First-principles data

* InGaScAlO₆ (Cm, #8), biaxial ε_∥ = -1.2%, (001) plane: MACE-MPA-0 (machine-learned potential) energy relative to the unstrained cell 3.217 meV/atom, mean in-plane stress, positive in tension -3.567 GPa